Calculated properties

LDA predicts that a 2D sheet of GeBiTe3 (No. 162) (1L) (remark: doubtful: it includes the strain energy of another functional's geometry) has an E_f of -0.05 eV per atom. PBEsol predicts that the (110) face of Co2P2O7 (dicobalt diphosphate) (No. 12) (film thickness 15.0 Å) (remark: doubtful: the cell isn't fully relaxed) has an electron affinity of 5.55 eV.